DFT results

Within PBEsol, the band of the Hf-Cl stretch of Cl bonded to Hf (2 modes per cell) at the reacting site after the step O-HfCl3* + H2O → O-HfCl2(OH)* + HCl (earlier: HfCl4 binds at O-H and loses Cl as HCl) on hydroxyl-terminated monoclinic HfO2(-111) with 2.3 terminal and 2.3 bridged OH per nm² (cell area 1.3 nm²) (remark: not checked against measurements; the product may have lower forms; less sure, as it couples to atoms that were held; rough, from few k-points) is found to have an infrared intensity (per cell, summed over both in-plane directions) of 29 km/mol.

Within harmonic transition-state theory on optB88-vdW//rev-vdW-DF2, BH2F(ads) → BHF(ads) + H(ads) on the Rh(100) surface (remark: the same calculation in rev-vdW-DF2 missed its lab check on barriers; no saddle, as the path falls straight to the products; further bonds break past the saddle) is found to have a log10 of the forward rate constant in s⁻¹ (200 °C) of 12.2, a log10 of the forward rate constant in s⁻¹ (300 °C) of 12.2, a log10 of the forward rate constant in s⁻¹ (400 °C) of 12.2, a log10 of the backward rate constant in s⁻¹ (300 °C, per site at unit coverages) of 1.9 and a log10 of the reaction probability per collision from the gas (300 °C) of -0.5.

An Au_Zr center in m-zirconium(IV) oxide (q = -2, S = 1/2, approximately C1 symmetry) was studied in r2SCAN on HSE06 geometries, where its net spin on all the Au atoms equals 0.51 electrons, its net spin on all the O atoms equals 0.45 electrons and its net spin on all the Zr atoms equals 0.04 electrons.

Within HSE06 on r2SCAN+rVV10 geometries, ferroelectric orthorhombic (Pca2_1) ZrO2 with 3.12% uncompensated oxygen vacancies (per O site) ((001) film, biaxial strain of 0%, Zr32O62 cell, homogeneous reversal via Pbcm in which oxygen passes through the cation planes) is found to have a calculated band gap (at the transition state) of 2.5 eV.